{"compound": "monoclinic Hf2Zr2Al2C5", "space_group": "Cm", "system": "Si-on-Al substitution (SiAl) (4-fold site), 1-in-6 replacement", "method": "TPSS", "remark": "doubtful: it includes the strain energy of another functional's geometry", "substitution energy [eV]": 0.0}
{"compound": "Ti4VC2N3", "space_group": "R3m", "system": "Pb substituting for Ti (site 1 of 4), 1 in 16", "method": "r²SCAN", "substitution energy [eV]": 9.6}
{"compound": "Ca3Pd2", "space_group": "R-3", "system": "Hf substituting for Ca (14-fold site), 1 in 18", "method": "r²SCAN", "substitution energy [eV]": 0.3}
{"compound": "tetragonal La2Au3ZnGa4", "space_group": "P-4m2", "system": "Al-on-Ga substitution (AlGa) (site 1 of 3), 1-in-16 replacement", "method": "HSE", "substitution energy [eV]": -0.2}
{"compound": "orthorhombic SrSc2O4 (strontium scandate)", "space_group": "Cmcm", "system": "Bi-on-Sc substitution (BiSc), 1-in-12 replacement", "method": "PET-OMat-S+D3(BJ) (machine-learned potential)", "substitution energy [eV]": 6.4}
{"compound": "orthorhombic Ge9Si5", "space_group": "Imm2", "system": "P-on-Ge substitution (PGe) (site 1 of 9), 1-in-18 replacement", "method": "GGA-PBEsol", "substitution energy [eV]": 0.4}
{"compound": "monoclinic CsRb3Zn2Sn2", "space_group": "Pm", "system": "Ga-on-Zn substitution (GaZn), 1-in-8 replacement", "method": "GGA-PBEsol", "substitution energy [eV]": 0.2}
{"compound": "Hg3Zn5S4Te4", "space_group": "Pm", "system": "Sb substituting for Te (site 4 of 4), 1 in 8", "method": "r²SCAN", "substitution energy [eV]": 1.5}
{"compound": "hexagonal CsMgI3 (cesium magnesium iodide)", "space_group": "P63/mmc", "system": "Te-on-I substitution (TeI), 1-in-18 replacement", "method": "r²SCAN", "substitution energy [eV]": 2.1}
{"compound": "Ta3C2", "space_group": "R-3m", "system": "Sc substituting for Ta (6-fold site), 1 in 21", "method": "r2SCAN-L", "remark": "doubtful: it includes the strain energy of another functional's geometry", "substitution energy [eV]": -1.0}
{"compound": "orthorhombic PbO2 (lead dioxide)", "space_group": "Pnma", "system": "Ir-on-Pb substitution (IrPb), 1-in-8 replacement", "method": "r2SCAN+SOC", "remark": "doubtful: it includes the strain energy of another functional's geometry", "substitution energy [eV]": 0.0}
{"compound": "hexagonal Y2PtSi3", "space_group": "P6/mmm", "system": "Ti-on-Y substitution (TiY) (next to 12 Si), 1-in-8 replacement", "method": "GGA-PBEsol", "remark": "doubtful", "substitution energy [eV]": 2.1}
{"compound": "A15 Nb3Ge", "space_group": "Pm-3n", "system": "Rh substituting for Ge, 1 in 8", "method": "r2SCAN+SOC", "substitution energy [eV]": 0.0}
{"compound": "tetragonal Nb5Se4", "space_group": "I4/m", "system": "Pb-on-Nb substitution (PbNb) (7-fold site), 1-in-15 replacement", "method": "HSE", "substitution energy [eV]": 3.6}
{"compound": "merenskyite (palladium ditelluride)", "system": "Ga-on-Pd substitution (GaPd), 1-in-9 replacement", "method": "AM05", "remark": "doubtful: it includes the strain energy of another functional's geometry", "substitution energy [eV]": 0.7}
{"compound": "monoclinic MgCd2Te3", "space_group": "Cc", "system": "Ag-on-Cd substitution (AgCd) (site 2 of 2), 1-in-12 replacement", "method": "r²SCAN", "substitution energy [eV]": 1.7}